Within r²SCAN, Fe5 Mn1 Ta6 (Immm) is found to have a principal component of the electric field gradient at the manganese site of 0.43 ×10²¹ V/m², a η of the EFG at Mn of 0.38, an abs(CQ) for Mn of 3.41 MHz and a highest-frequency Mn NQR line of 0.996 MHz. Within r²SCAN+rVV10 shifted to the HSE06 gap, O1 P2 Sr4 (Cmce) is found to have a theoretical onset–gap separation (E_onset − E_gap) of 0.07 eV, a direct-transition absorption onset at α = 10 × 10⁴ cm⁻¹ of 2.84 eV, a direct contribution to the absorption coefficient at 589 nm of 1.5 per μm and an ideal PCE at 0.5 μm absorber thickness (direct transitions only) of 20.2 %. Br6 Rb1 Ti1 Tl2 (P-1) was studied in r²SCAN+U+rVV10, where its spontaneous magnetization equals 0.034 T. Ru2 Ta1 Y1 (Fm-3m) was studied in r²SCAN, where its C11 equals 360 GPa, its C12 equals 106 GPa and its C44 equals 54.0 GPa.